Calculated properties

## initially bare Ir(111), after adsorbing 3.9 I per nm², reaction I(g) → I(surface), 0.76 nm² cell
r²SCAN+rVV10 results
remark: this method missed its lab check
mean reaction energy (from zero up to this coverage): -3.22 eV

## hydroxylated monoclinic HfO$_{2}$ (001) slab, 7.6 bridging OH per nm², 1.9 OH per nm² replaced by Cl, reaction OH(surface) + HCl(g) → Cl(surface) + H2O(g), surface area of 1.05 nm² per cell
rev-vdW-DF2//r²SCAN+rVV10 results
remark: not checked against measurements
mean reaction energy (from zero up to this coverage): -0.02 eV
mean reaction energy (from 0.9 per nm² up to this coverage): -0.12 eV

## initially bare wurtzite ZnO(10-10), after replacing 6.0 O per nm² by S, reaction O(surface) + H2S(g) → S(surface) + H2O(g), 1.34 nm² cell
rev-vdW-DF2//r²SCAN+rVV10 results
remark: not checked against measurements
mean reaction energy (from zero up to this coverage): -0.90 eV
mean reaction energy (from 4.5 per nm² up to this coverage): -0.63 eV

## initially bare CoSi2(111), ending in a Si-Co-Si trilayer, after adsorbing 0.9 H per nm², reaction 1/2 H2(g) → H(surface), surface area of 1.10 nm² per cell
rev-vdW-DF2//r²SCAN+rVV10 results
remark: not checked against measurements
mean reaction energy (from zero up to this coverage): -0.48 eV

## initially clean RuAl(110) after adsorption of 12.0 F atoms per nm², reaction HF(g) → F(surface) + 1/2 H2(g), surface area of 1.00 nm² per cell
r²SCAN+rVV10 results
remark: this method missed its lab check; a rebuilt layer, which a real surface needn't reach; r2SCAN+rVV10's magnetism here may be an artefact
mean reaction energy (from zero up to this coverage): -1.50 eV

## rearranged form of bare β-Ga2O3(010), after replacing 5.1 O per nm² by S, reaction O(surface) + H2S(g) → S(surface) + H2O(g), 1.37 nm² cell
r²SCAN+rVV10 results
remark: not checked against measurements
mean reaction energy (from zero up to this coverage): -0.96 eV
mean reaction energy (from 2.9 per nm² up to this coverage): -0.59 eV

## β-Si3N4(0001) with 6.0 NH2 and 6.0 NH per nm², after adsorbing 5.3 HCl per nm², reaction HCl(g) → HCl(surface, split or whole), 1.50 nm² cell
rev-vdW-DF2//r²SCAN+rVV10 results
remark: not checked against measurements
mean reaction energy (from zero up to this coverage): -1.04 eV
mean reaction energy (from 4.0 per nm² up to this coverage): -1.08 eV

## GaN (0001) face bearing H$_{2}$O on one in four first-layer Ga atoms and OH on all the others, once it has adsorbed 1.0 HF/nm², reaction HF(g) → HF(surface, split or whole), surface area of 1.05 nm² per cell
HSE06//r²SCAN+rVV10 results
remark: not checked against measurements; the polar slab has an unscreened field; the starting surface has a lower form
mean reaction energy (from zero up to this coverage): -1.13 eV

## Cu(110) + 22.3 H/nm² (adsorbed on the bare surface), reaction 1/2 H2(g) → H(surface), surface area of 0.72 nm² per cell
rev-vdW-DF2//r²SCAN+rVV10 results
remark: r2SCAN+rVV10 missed its lab check
mean reaction energy (from zero up to this coverage): 0.00 eV
mean reaction energy (from 16.7 per nm² up to this coverage): 0.26 eV

## Ru(0001) + 7.9 Br/nm² (adsorbed on the bare surface), reaction Br(g) → Br(surface), surface area of 0.76 nm² per cell
RPBE//r²SCAN+rVV10 results
remark: r2SCAN+rVV10 missed its lab check
mean reaction energy (from zero up to this coverage): -2.50 eV

## initially bare NiAl(110), after adsorbing 13.0 H per nm², reaction H(g) → H(surface), 0.92 nm² cell
rev-vdW-DF2//r²SCAN+rVV10 results
remark: r2SCAN+rVV10 missed its lab check
mean reaction energy (from zero up to this coverage): -2.59 eV

## initially bare Al(110), after adsorbing 17.8 H per nm², reaction H(g) → H(surface), 0.90 nm² cell
RPBE//r²SCAN+rVV10 results
remark: r2SCAN+rVV10 missed its lab check; a rebuilt layer, which a real surface needn't reach
mean reaction energy (from zero up to this coverage): -2.15 eV